Calculated properties

formula	system	theory	remark	IR band intensity per simulation cell (electric field along the surface normal) [km/mol]
Si(110) covered with hydrogen except at the reacting site	band of the Si-H stretch of SiH bonded to three Si (3 modes per cell) at the reacting site after the step BH3(g) → BH2* + H* (at two bonded surface atoms (bare Si and bare Si)), cell covering 1.3 square nanometres	r²SCAN+rVV10	not checked against measurements; this method's intensities are noisy on Si and Ge, and weak ones by twofold or more; the product may have lower forms	21
α-cristobalite SiO2(101) with 4.9 single silanols per nm²	band of the bend of OH bonded to Si (one mode per cell) at the reacting site after the step O-H* + GaMe3 → O-GaMe2* + CH4, 1.6 nm² cell	rev-vdW-DF2	not checked against measurements; the product may have lower forms	37